Computed values

compound & theory & remark & thermodynamic threshold energy at 0 K [eV] \\
\hline
gas-phase ion-pair formation e⁻ + B(vinyl)Cl2 → B(vinyl)Cl⁺ + Cl⁻ + e⁻ & r²SCAN-D4//ωB97X-D3(BJ) & not checked against measurements & 8.29 \\
gas-phase ion-pair formation e⁻ + ZrEtCl → ZrEt⁺ (rearranged) + Cl⁻ + e⁻ & r²SCAN-D4//ωB97X-D3(BJ) & not checked against measurements; a ground state's spin is unsure & 7.61 \\